LDA (VWN) predicts that a sheet of Janus SnSSe (P3m1) (2 layers) (remark: doubtful: it includes the strain energy of another functional's geometry) has a cleavage energy Ecl of 0.2 J/m2.